Calculated properties

Compound & Symmetry & System & Functional & Remark & Result \\
\hline
adlayer of atomic Rh on Rh(100) & - & slab cell with a surface area of 1.16 nm² & RPBE//rev-vdW-DF2 & not checked against measurements; lies above a mixture of thinner and denser layers in rev-vdW-DF2 & mean formation energy per adsorbate (3.4 per nm², against Rh(s)) 0.29 eV; mean formation energy per adsorbate (5.2 per nm², against Rh(s)) 0.29 eV; mean formation energy per adsorbate (6.9 per nm², against Rh(s)) 0.17 eV; mean formation energy per adsorbate (8.6 per nm², against Rh(s)) 0.16 eV; mean formation energy per adsorbate (10.3 per nm², against Rh(s)) 0.11 eV; mean formation energy per adsorbate (12.0 per nm², against Rh(s)) 0.07 eV \\
thermal ALD MoSi$_2$ (substrate: hexagonal MoSi$_2$(10$\bar{1}$1), termination: Si, pulse order: MoBr$_4$, Si$_3$H$_8$) & - & doses: 10 Pa for 2 s then 100 Pa for 10 s, with 5 s purges & a mean-field microkinetic model on rev-vdW-DF2 (worse than guessing on published processes) & this model missed its lab check; growth from the precursor alone may be false; some by-products' volatility is assumed; saturation is unsure, as dense layers rebuild the surface; self-limited growth, off the film's composition, with solid MoBr2 favoured; the amount may depend on the film's assumed reach; the cycles swing, perhaps falsely, and their mean is taken & net Mo growth per cycle (100 °C) 2.0 atoms/nm²; net Si growth per cycle (100 °C) 1.5 atoms/nm² \\
non-crystalline In–Ga–Zn oxide with [In]:[Ga]:[Zn] = 1:3:2 & - & In atom (with a share of the trapped electrons; neighbours O at 2.13, 2.17 and 2.17 Å; nearest metal In at 2.90 Å; 3.88 Å from the defect) at interstitial H (charge -1; as a hydroxyl; nearest metals Zn at 2.6 Å, Zn at 2.7 Å, Ga at 2.7 Å, In at 2.8 Å and Ga at 2.9 Å) & LAK ΔSCF on r2SCAN geometries & not checked against measurements; a learned potential made the glass; metals trap two of the electrons, and in HSE06 such forms are almost never as stable as charge +1; without the cell's charged background, about 0.2 eV higher per unit of positive charge & core-level In 3d binding-energy shift (relative to its element's mean in the defect-free film) -0.22 eV \\
zinc-blende Si$_{0.5}$Ge$_{0.5}$ & F$\bar{4}$3m & antimony-oxygen pair (Sb$_{\mathrm{Si}}$–O$_{\mathrm{i}}$), an ordered alloy, charge -1, Cs symmetry, local vibrational mode: the 3rd highest of 8, mostly of atoms other than the defect's O & HSE06 at r2SCAN's lattice & - & harmonic wavenumber (64-site cell, one k-point) 457 cm-1 \\
non-crystalline In–Ga–Zn oxide with [In]:[Ga]:[Zn] = 1:3:6 & - & O atom (bonded to 1 In and 3 Zn; 3.77 Å from the defect) at interstitial H (charge +1; as a hydroxyl; nearest metals Zn at 2.3 Å, Zn at 2.4 Å, Zn at 2.5 Å, Ga at 2.8 Å and Zn at 2.8 Å) & r2SCAN meta-GGA & such values missed their lab check; a learned potential made the glass & quadrupole coupling C_Q of ¹⁷O 4.62 MHz; field-gradient asymmetry η 0.39 \\
single Ru adatom on Ru(0001) with 1/4 ML of adsorbed I & - & - & r2SCAN+rVV10 & functionals disagree on its spin; the slab's magnetism may be an artefact; the added element's arrangement is assumed & distance to the nearest Ru atom (at the easiest hop's saddle) 2.43 Å; height above the clean surface's outermost atom (at the easiest hop's saddle) -0.26 Å; Bader charge (at the easiest hop's saddle) 0.15 e; magnitude of its Hirshfeld spin moment (at the easiest hop's saddle) 1.86 μB \\
gaseous hexafluoroethane (C2F6) & - & C atom (bonded to 3 F and C; one of 2 alike), free molecule & all-electron r2SCAN ΔSCF on r2SCAN+rVV10 geometries & - & core-level C 1s binding-energy shift (relative to C bonded to 4 H in gaseous CH4) 8.68 eV \\
2H-MoTe2 & P63/mmc & Fe on Mo's site & r2SCAN+rVV10 & - & unpaired electrons (charge +1) 1; unpaired electrons (charge 0) 2; unpaired electrons (charge -1) 3; local moment on the Fe atom (charge +1, in its PAW sphere) 2.16 μB; local moment on the Fe atom (charge 0, in its PAW sphere) 2.19 μB; local moment on the Fe atom (charge -1, in its PAW sphere) 2.32 μB \\